DFT results

r²SCAN+rVV10 run on zinc blende GaN doped with Ge on 6.25% of cation sites, charge-compensated by cation vacancies on 2.08% of cation sites, fully relaxed, single Ga44Ge3N48 SQS finished: V/N_cation = 22.56 Å3
HSE06 on r²SCAN geometries run on amorphous InGaZnO4 of low density (4.75 g/cm³), Ga atom (bonded to 4 O; 3.53 Å from the defect) at interstitial H (charge +1; as a hydroxyl; nearest metals Ga at 2.5 Å, In at 2.8 Å, In at 2.9 Å, In at 3.0 Å and In at 3.0 Å) (remark: such values missed their lab check; a learned potential made the glass; includes a lasting rearrangement of the glass) finished: NQCC C_Q for Ga-71 = 26.5 MHz